Calculated properties

Compound & Symmetry & Functional & Magnetic moment [μB per atom] \\
\hline
La$_{10}$Se$_{9}$S$_{10}$ & P$\bar{4}$ & r2SCAN & 0.00 \\
bismuth silicon oxide & I$\bar{4}$ & HSE06 & 0.00 \\
CuGa$_{2}$AsS$_{2}$ & I$\bar{4}$m2 & r2SCAN+rVV10 & 0.00 \\
LiCa$_{4}$Ni$_{3}$H$_{12}$ & Im$\bar{3}$m & r2SCAN & 0.00 \\